First-principles data

low-density non-crystalline InGaZnO4 (mass density 4.75 g/cm³), In atom (bonded to 4 O at 2.02 to 2.10 Å), defect-free, melt-quenched sample 2 by r²SCAN (remark: such values missed their lab check, which had only other elements; a learned potential made the glass) → ¹¹⁵In quadrupolar coupling constant C_Q -267 MHz, asymmetry parameter of the nuclear quadrupole interaction 0.26